Simulation summary

formula	space group	case	expt.	theory	remark	theoretical band gap [eV]
ZnTe	P6422, #181	+1.2% biaxial strain parallel to (11-20)	unstrained ZnTe (cubic, F-43m): band gap 2.2 eV (298 K)	DFT (PBEsol)	-	0.45
Na2PbI4	Cmmm	-1.2% biaxial strain in the (001) plane	-	HSE06 hybrid DFT	-	3.50
Pb4SnTe5	R-3m	-	Pb0.8Sn0.2Te (alloy, Fm-3m): band gap 0.21 eV (300 K, p-type, near-surface region, from extrapolation of capacitance curve, electrolyte capacitance-voltage)	HSE06 hybrid DFT	-	0.96
Ru2Ta2CN	Pm, #6	-	-	vdW-DF2	-	0.00
FeZr2Ge	P21/m, #11	-	-	HSEsol	doubtful: it relaxed to a cell whose proportions differ from the given one's by over 8%	0.00
Bi2CuO4	P4/ncc	-	band gap 1.7 eV	HSE06 hybrid DFT	not the ground state	2.53
InSn3	I4/mmm	-	-	MS1	-	0.00
Rb2Na3LiH6	C2	-	-	HSE06 hybrid DFT	-	3.93
InNi2PdSb	P3m1, #156	external pressure of 10 GPa	-	HSE06 hybrid DFT	-	0.00
WZn2CdAs4	I-42m, #121	same cell size and shape as MgZn2WAs4	-	HSE06 hybrid DFT	-	0.00
MgZnS2	R-3m	-	-	N12	-	2.09
MnVZr2	R-3m, #166	same cell size and shape as Zr2VW	-	v2-sregTM	-	0.00
HfZnS3	R-3c, #167	-	-	HSE06 hybrid DFT	-	1.93
GaAg2SrGe	Imm2, #44	same cell size and shape as SrZn2GaGe	-	optB86b-vdW	-	0.00
NiLaCa2	P4mm, #99	-	-	HSE06 hybrid DFT	-	0.00
Ti2HfSiO8	Cmm2, #35	external pressure of 3 GPa	-	r2SCAN meta-GGA	-	2.13
MoC	P21/m, #11	-	MoC (NaCl type, Fm-3m): band gap 0 eV (a metal, no gap)	DFT (PBEsol)	-	0.00
CdCu2SiSe2Te2	Fmm2, #42	same cell size and shape as Cu2ZnSiSe2Te2	-	DFT-LDA	-	0.37
WOCl4	I4, #79	-1% biaxial strain parallel to (001)	-	rVV10	-	1.81
Ag2PdLa	R3m, #160	-	-	MN12-L	-	0.00
MgRuPb2O6	C2/m	-	-	DFT (PBEsol)	-	0.00
TaTl2KO4	Cm, #8	-	-	HSE06 hybrid DFT	-	3.85
Pt3Ta	P4/mmm, #123	-	-	HSE06 hybrid DFT	-	0.00
CuNiLaSi2	I-4m2, #119	same cell size and shape as ZrNiCuSi2	-	r2SCAN meta-GGA	-	0.00